Computed values

formula	system	functional	remark	shortest Ti-O bond length between adsorbate and surface [Å]	shortest N-Ge bond length between adsorbate and surface [Å]	largest adsorption-induced change in Ti-N bond length [Å]	largest adsorption-induced change in C-N bond length [Å]	largest adsorption-induced change in C-H bond length [Å]
Ti(NMe2)4 adsorbed on Ge(100)-(2×1), with one OH and one H on each dimer, and every OH on the same side of the row	coverage 0.78 per nm², intact	r2SCAN+rVV10	at best metastable, as a reacted form is lower in r2SCAN+rVV10	2.07	2.02	0.275	0.033	-0.011